Calculated properties

| crystal | symmetry | system | experiment | theory | electron affinity χ [eV] |
|---|---|---|---|---|---|
| Hf2N2S(001) | Immm | terminated by half a plane of S, with Hf beneath, from the bulk band edges | - | HSE06 hybrid DFT | 3.8 |
| Sr2MnZrO6 | Fm-3m | (311) surface, ending in SrO2 (out of SrO3) over Zr, from the bulk band edges | - | r2SCAN+U | 3.5 |
| Rb2TiSi3O9 | P63/m | (10-12) surface, ending in O (out of SiO) over O (out of RbO), O, Rb (out of RbO), O, Si, Si (out of SiO) and Rb, from the bulk band edges | - | r2SCAN meta-GGA | 2.5 |
| PtS | P42/m | (101) surface, ending in Pt over 2 S, from the bulk band edges | - | HSE06 hybrid DFT | 4.7 |
| AgCuIn2Se4(110) | I-4 | Se-terminated, with AgIn beneath, from the bulk band edges | - | r2SCAN+rVV10 | 5.2 |
| AgSnVO5 | C2/c | (11-2) surface, ending in O over O and AgVO, from the bulk band edges | - | r2SCAN meta-GGA | 5.8 |
| Ba2CrO4(010) | P21/c | terminated by half a plane of Ba2O2, with Ba, pattern: 2 of 2 that end so beneath, from the bulk band edges | - | r2SCAN+U | 0.5 |
| YOF(11-1) | P21/c | F-terminated, with O beneath, from the bulk band edges | - | HSE06 hybrid DFT | 0.6 |
| half-Heusler ZrCoBi(110) | - | ZrCoBi-terminated, with ZrCoBi beneath, from the bulk band edges | - | r2SCAN meta-GGA | 3.1 |
| Ba4B2ON4(001) | Cmce | Ba-terminated, with 2 N beneath, from the bulk band edges | - | r2SCAN meta-GGA | 0.2 |
| Ba3PtS2(103) | Immm | Ba3PtS2-terminated, with Ba3PtS2 beneath, from the bulk band edges | - | HSE06 hybrid DFT | 1.9 |
| sillimanite (Al2SiO5) | - | (210) facet, terminated by half a plane of AlO, with half a plane of O, half a plane of O, half a plane of SiO2, half a plane of Al, half a plane of SiO2, half a plane of O, half a plane of O, AlO, Al, half a plane of AlO and O beneath, from the bulk band edges | - | HSE06 hybrid DFT | 1.8 |
| jadeite (NaAlSi2O6) | - | (100) facet, terminated by half a plane of NaAl, with O beneath, from the bulk band edges | - | HSE06 hybrid DFT | -1.1 |
| Al2AsP(100) | P-4m2 | AlP-terminated, with AlAs beneath, from the bulk band edges | - | HSE06 hybrid DFT | 4.0 |
| Cu2Al2Se3S | C2 | (001) surface, ending in Se over Al, from the bulk band edges | - | HSE06 hybrid DFT | 3.6 |
| BiCo2BP2O10 | P21/m | (011) surface, ending in O over O, O and P, from the bulk band edges | - | r2SCAN+U | 4.6 |
| Tl2Cu2Hf3Se8(20-1) | C2/m | Tl-terminated, with Se beneath, from the bulk band edges | - | HSE06 hybrid DFT | 3.3 |
| Na2Cr2O7(011) | P-1 | O-terminated, with O and 2 O beneath, from the bulk band edges | - | HSE06 hybrid DFT | 4.7 |
| Ba3LaInO6(11-20) | R-3c | terminated by 2 Ba, with 2 O beneath, from the bulk band edges | - | r2SCAN meta-GGA | 0.1 |
| Li2SeO4·H2O(001) | P21 | H-terminated, with O beneath, from the bulk band edges | - | r2SCAN meta-GGA | 2.7 |
| beta-V2O5(102) | - | O-terminated, with V, O, O, O, 2 O, 2 V, 2 O, V and O beneath, from the bulk band edges | V2O5 (Pmmn): electron affinity = 6.46 eV | HSE06 hybrid DFT | 6.6 |
| FeCrO3(10-11) | R-3 | O-terminated, with Fe beneath, from the bulk band edges | - | HSE06 hybrid DFT | 4.2 |
| BaY2Si2O7F2 | P-1 | (010) surface, ending in F over O, from the bulk band edges | - | r2SCAN meta-GGA | 0.7 |
| YO(OH) | P21/m | (10-1) facet, H-terminated, with O beneath, from the bulk band edges | - | r2SCAN meta-GGA | 1.0 |
| La7GdO12(011) | I212121 | Gd-terminated, with 3 O beneath, from the bulk band edges | - | HSE06 hybrid DFT | 0.3 |
| SiO2(011) | Ibam | O-terminated, with Si beneath, from the bulk band edges | SiO2 (amorphous): electron affinity = 0.9 eV (300 K, approximate) | r2SCAN meta-GGA | 3.3 |
| Gd2B4O9 | P-1 | (100) surface, ending in O over half a plane of B, O, Gd, O and 3 O, from the bulk band edges | - | HSE06 hybrid DFT | 0.1 |
| Sb3O4Cl(210) | P2/c | SbOCl-terminated, with Sb beneath, from the bulk band edges | - | r2SCAN meta-GGA | 3.0 |
| Ge5Si11 | Cm | (001) surface, ending in half a plane of Ge over Ge and Ge, from the bulk band edges | - | r2SCAN meta-GGA | 4.0 |
| TlNO3-III(100) | Pnma | O-terminated, with O and NO2 beneath, from the bulk band edges | - | HSE06 hybrid DFT | 3.0 |
| SrAs(10-11) | P-62m | terminated by half a plane of Sr, with As beneath, from the bulk band edges | - | r2SCAN+rVV10 | 2.5 |
| Cu2HgSiS4 | Pmn21 | (110) surface, ending in HgS over CuS, from the bulk band edges | - | r2SCAN meta-GGA | 4.2 |